DFT results

compound	case	theory	remark	eigenvalue of A(²⁹Si) closest to zero [MHz]	²⁹Si principal hyperfine coupling constant (intermediate in magnitude) [MHz]	largest-magnitude principal component of A(²⁹Si) [MHz]
Si	V(Si)-Al(Si), charge 0, spin 1/2, about C2h symmetry, nucleus: Si with 3 Si at 2.35 to 2.40 Å and 1 Al at 2.78 Å, 3.69 Å from the atom with the most spin, mean of 4 alike	HSE06	sensitive to the k-mesh; rough, as it's sensitive to the k-mesh; the isotropic part lacks core polarization	-38.0	-38.8	-58.1